Formula & Symmetry & Case & Theory & Remark & Result \\
\hline
S$_4$SnTi & No. 12 & ultrathin sheet, 1 layer & PBE+D3(BJ) & - & ionization potential (IP) 6.31 eV \\
O$_4$SiSn & No. 18 & (010) face, 4.9 Å film & GGA-PBEsol & - & E$_{vac}$ − E$_{CBM}$ 5.18 eV \\
Al12 Nb1 Ti1 W2 & Fmmm & Ga substitutional on Al (Ga$_{Al}$) (next to 8 Al, 1 Nb, 1 Ti and 2 W), 1 out of 24 & GGA-PBEsol & - & substitution energy 0.12 eV \\
HfPtSi & F-43m & (110) surface, 8.6 Å film & GGA-PBE & - & surface energy per unit area 2.05 J/m2 \\
PtTe$_2$ (platinum ditelluride) & - & ultrathin sheet & GGA-PBE & - & unit-cell parameter a 4.020 Å; average nearest-neighbour interatomic distance 2.705 Å; out-of-plane distance between the outermost atoms 2.780 Å; average bond length from Te to its 3 closest atoms 2.705 Å \\
HfSe$_8$Zr$_3$ & No. 164 & ultrathin sheet, 1 layer & PBE0@PBE & - & E$_{vac}$ − E$_{CBM}$ 4.42 eV \\
lautite (AsCuS) & No. 62 & P substitutional on As (P$_{\mathrm{As}}$), 25% P & rev-vdW-DF2 & - & density of states within about 0.4 eV of the Fermi energy 0.119 states/eV per atom \\
S$_3$Te$_5$W$_4$ & No. 6 & Ta substitutional on W (Ta$_{\mathrm{W}}$) (site 3 of 4), 25% Ta & DFT-LDA & - & density of states within about 0.4 eV of the Fermi energy 0.370 states/eV per atom \\
CdZnSe2 & R3m & (11-20) surface, 6.2 Å film & HSE06@PBE & - & E$_{vac}$ − E$_{CBM}$ 3.69 eV \\
BaBrSb & No. 43 & (010) face, 12.8 Å film & DFT-LDA & doubtful: it includes the strain energy of another functional's geometry & surface energy per unit area 0.38 J/m2 \\
GaInSSe & No. 156 & neutral Se-on-S antisite (Se$_{\mathrm{S}}$) (next to 3 In), 32-atom cell, from the pure elements & r2SCAN+D3(BJ)-ATM & - & formation enthalpy 0.27 eV \\
Y2TaNbO8 & P1 & P substituting for O (site 3 of 8), 1 in 16 & GGA-PBE & - & net spin magnetisation per cell 1 μ_B; largest local spin magnetic moment μ$_{spin}$ 0.486 μ_B \\
Al$_2$GaLi$_3$O$_6$ & No. 12 & - & LDA (VWN) & - & electron effective mass m* 0.52 mₑ \\
Cl$_2$HfN$_2$Sn & - & ultrathin sheet & LAK & - & E$_{vac}$ − E$_{CBM}$ 5.16 eV \\
C$_3$Nb$_2$Ta$_2$ & No. 160 & - & GGA-PBEsol & - & frequency of the lowest Γ-point optical mode (negative values denote imaginary frequencies) 76.80 1/cm \\
GePd$_2$Pt$_2$Si$_3$ & No. 6 & - & GGA-PBE & - & density 10.12 g/cm^3; average nearest-neighbour interatomic distance 2.456 Å; unit-cell parameter a 5.675 Å; b lattice parameter 3.589 Å; lattice parameter c 6.124 Å; lattice angle β of the conventional cell 90.33 degrees \\
GaAl4As5 & I-4 & - & SevenNet-l3i5+D3(BJ) (machine-learned potential) & - & ΔE$_f$ -0.42 eV atom⁻¹ \\
Sb$_2$SeTe$_2$ & No. 160 & ultrathin sheet, 3 layers & DFT-LDA & doubtful & E$_{vac}$ − E$_{CBM}$ 4.40 eV \\
HgY & No. 221 & neutral interstitial Hg (Hg$_{\mathrm{i}}$), 32-atom cell & r²SCAN & - & density of states within about 0.4 eV of the Fermi energy 0.708 states/eV per atom \\
Ru (elemental ruthenium) & - & (10$\bar{1}$0) surface slab, about 7 Å thick & PW91 & - & work function 4.87 eV \\
AlCr$_4$CuTe$_8$ & No. 119 & Cl substitutional on Te (Cl$_{\mathrm{Te}}$) (next to 1 Al and 3 Cr), 1 in 16 & r²SCAN & doubtful: the moment doesn't fit the electron count, so bands are partly filled on this k-mesh & net spin magnetisation per cell 24.89 μ_B; largest local spin magnetic moment μ$_{spin}$ 3.383 μ_B \\
CGe$_4$Si$_5$ & No. 160 & (11$\bar{2}$0) face, 3.8 Å film & GGA-PBEsol & - & ionization potential (IP) 5.08 eV \\
InTe (indium(II) telluride) & No. 187 & ultrathin sheet, 2 layers & GGA-PBEsol & - & ionization potential (IP) 5.08 eV \\
Cu$_4$LiY & No. 216 & Ag substitutional on Cu (Ag$_{\mathrm{Cu}}$), 1 in 16 & GGA-PBEsol & - & substitution energy 0.13 eV \\